First-principles data

compound	space group	case	method	remark	mean electron effective mass [m_e]	experiment
CaTeO<sub>3</sub>	P2<sub>1</sub>/m	-	r2SCAN	-	1.00	-
CuAuRe2O8	I-4	-	LDA	-	0.99	-
anatase-type SnO<sub>2</sub>	-	+1.2% biaxial strain in the (001) plane	PBE+D3	-	0.23	unstrained SnO2 (P42/mnm): electron mass = 0.3 m_e (density-of-states)
SnSiO<sub>4</sub>	Cmmm	+2% biaxial strain in the (001) plane	PBEsol+D3(BJ)	-	0.26	-
Li<sub>2</sub>CuTeS<sub>3</sub>I	Cm	+2% biaxial strain in the (010) plane	PBE+D3	-	0.41	-
GaB<sub>2</sub>N<sub>3</sub>	Fmm2	-	rVV10	-	0.55	-
SnGeN<sub>2</sub>	Ima2	-1.5% biaxial strain in the (001) plane	r2SCAN	-	0.27	-
RbK5I6	C2/m	-	PBEsol	-	0.32	-
BaBF<sub>4</sub>I	F-43m	-	revPBE	-	0.45	-
KBiHf<sub>2</sub>O<sub>6</sub>	Amm2	-	revPBE	doubtful	1.20	-
Ba<sub>3</sub>CdF<sub>8</sub>	Pm-3m	-	PBEsol	-	0.58	-
PbSrSn<sub>2</sub>O<sub>6</sub>	P4/mmm	-	r2SCAN	-	0.26	-
pyrochlore In<sub>2</sub>Ge<sub>2</sub>O<sub>7</sub>	-	-	PBEsol	-	0.19	-
defect chalcopyrite ZnGa<sub>2</sub>Se<sub>4</sub>	-	+2.25% shear strain between [110] and [001]	PBEsol	-	0.13	-
SnSi<sub>2</sub>O<sub>6</sub>	C222	on the lattice of GeSi2O6	rSCAN	-	0.61	-
SnSi<sub>3</sub>O<sub>8</sub>	Immm	-	PBE+D3	-	0.35	-
Zn4SSe2Te	P3m1	+2.4% biaxial strain in the (0001) plane	PBEsol+D3(BJ)	-	0.12	-
Cd<sub>6</sub>S<sub>4</sub>TeSe	R3	-	GLLB-SC	-	0.14	-
BaSrZrHfO<sub>6</sub>	Pmmm	-	rVV10+U	-	0.51	-
tetragonal perovskite SrZrO<sub>3</sub>	-	-3% uniaxial strain along [110]	r2SCAN	-	0.72	-
Hf<sub>2</sub>Pt<sub>2</sub>S<sub>7</sub>Se	Cm	-	PBEsol	-	0.41	-
ZrPtS<sub>2</sub>Se<sub>2</sub>	P2/m	-	PBE+D3(BJ)	doubtful	0.47	-
CdInAlO<sub>4</sub>	R3m	-1.6% biaxial strain in the (11-20) plane	PBEsol	-	0.23	-
demicheleite-(Cl) (BiSCl)	Pnma	-	r2SCAN+D3(BJ)	-	0.66	-